With DFT-PBEsol, we obtain for V4Mo3Ru in P4/mmm a density of states within about 0.2 eV of the Fermi level of 0.627 states/eV per atom. With mBEEF, we obtain for MgHf3N4 in I4/mmm (+2.25% uniaxial strain along [001], other dimensions held) a density of states within about 0.2 eV of the Fermi level of 0.190 states/eV per atom, an energy relative to the unstrained cell of 8.008 meV/atom and a uniaxial stress, positive in tension of 10.28 GPa. Calculations on Ag2Sb2SeS5 in Cm, #8 (3 GPa) with hybrid DFT (HSE06) (remark: doubtful: the average over energy may be far from the value at the Fermi level itself, and can even change the other way) yield a density of states within about 0.2 eV of the Fermi level of 0.392 states/eV per atom. Calculations on Mn5TiGe2 in P-4m2, #115 (12 GPa) with DFT-PBEsol yield a density of states within about 0.2 eV of the Fermi level of 1.052 states/eV per atom, a spin polarisation near the Fermi level of 13.17 % and a largest spin moment on one atom of 0.386 μB.